Calculated properties

| Formula | Symmetry | System | Method | Remark | Net p spin on the atom (in its PAW sphere) [electrons] |
|---|---|---|---|---|---|
| alpha-Al2O3 | R-3c | Co at the Al position, charge -1, spin 3/2, about C3 symmetry, nucleus: O with 3 Al at 1.81 to 1.93 Å and 1 Co at 2.14 Å, 2.14 Å from the atom with the most spin, mean of 3 alike | hybrid DFT (HSE06) | - | 0.032 |
| beta-Si3N4 | P6_3/m | Se at the N position, charge -2, spin 1/2, on the N site with 3 Si at a mean 1.74 Å, about C1 symmetry, nucleus: N with 3 Si at 1.71 to 1.79 Å, 1.79 Å from the atom with the most spin | hybrid DFT (HSE06) | this charge is never the stable one | 0.035 |
| rutile SnO2 | P4_2/mnm | Cu at the Sn position, charge 0, spin 3/2, about C2v symmetry, nucleus: O with 1 Cu at 1.92 Å and 2 Sn at 2.05 Å, 1.92 Å from the atom with the most spin | hybrid DFT (HSE06) | the ground state is unsure | 0.139 |
| wurtzite AlN | P6_3mc | Ni at the Al position, charge 0, spin 3/2, about C3v symmetry, nucleus: N with 3 Al at 1.88 Å and 1 Ni at 1.95 Å, 1.95 Å from the atom with the most spin, mean of 4 alike | hybrid DFT (HSE06) | - | 0.142 |